{"formula": "CaF₇Ta", "sg": "P2₁/m, monoclinic", "xc": "r2SCAN", "isochoric specific heat at 298 K [J/(g K)]": 0.519}
{"formula": "Bi₅La₃O₁₂", "sg": "I4̄3m, cubic", "xc": "r2SCAN", "isochoric specific heat at 298 K [J/(g K)]": 0.255}
{"formula": "Cu₄Gd₄Rb₂S₉", "sg": "C2/m, monoclinic", "xc": "r2SCAN", "isochoric specific heat at 298 K [J/(g K)]": 0.331}
{"formula": "Hf₂NiRuSb₂", "sg": "I4̄2d, tetragonal", "xc": "r2SCAN", "isochoric specific heat at 298 K [J/(g K)]": 0.187}
{"formula": "CMgNa₃O₇P", "sg": "P2₁/m, monoclinic", "xc": "r2SCAN", "isochoric specific heat at 298 K [J/(g K)]": 0.898}
{"formula": "KN₃Si₂", "sg": "Cmc2₁, orthorhombic", "xc": "r2SCAN", "isochoric specific heat at 298 K [J/(g K)]": 0.673}
{"formula": "ordered Hg₀.₅Cd₀.₅Te", "sg": "Cm, monoclinic", "xc": "r2SCAN+rVV10", "isochoric specific heat at 298 K [J/(g K)]": 0.172}
{"formula": "CuH₁₀C₁₀P₂O₂I", "sg": "C2, monoclinic", "xc": "r2SCAN+rVV10", "isochoric specific heat at 298 K [J/(g K)]": 0.688}
{"formula": "Ag₂BaO₄", "sg": "I4₁/a, tetragonal", "xc": "r2SCAN", "isochoric specific heat at 298 K [J/(g K)]": 0.339}
{"formula": "PS₄SrTl", "sg": "Pnma, orthorhombic", "xc": "r2SCAN+rVV10", "isochoric specific heat at 298 K [J/(g K)]": 0.343}
{"formula": "AgCoO₄Pd", "sg": "Imma, orthorhombic", "xc": "r2SCAN+U", "isochoric specific heat at 298 K [J/(g K)]": 0.381}
{"formula": "Cu₂O₈Ti₃", "sg": "C2/m, monoclinic", "xc": "r2SCAN", "isochoric specific heat at 298 K [J/(g K)]": 0.615}
{"formula": "BrOSc", "sg": "Pmmn, orthorhombic", "xc": "r2SCAN+rVV10", "isochoric specific heat at 298 K [J/(g K)]": 0.445}
{"formula": "As₄Ga₂MgSn", "sg": "I4̄2m, tetragonal", "xc": "r2SCAN+rVV10", "isochoric specific heat at 298 K [J/(g K)]": 0.319}
{"formula": "AsLi₂Ni₃O₈", "sg": "R3̄, rhombohedral", "xc": "r2SCAN+U", "isochoric specific heat at 298 K [J/(g K)]": 0.620}
{"formula": "Mg₂N₂Sr", "sg": "P3̄m1, trigonal", "xc": "r2SCAN", "isochoric specific heat at 298 K [J/(g K)]": 0.611}